* SrCaMgP2, (110) film, about 8 Å thick (on the ordered crystal's own axes), with Cd for the outermost Ca: LDA electron affinity 3.25 eV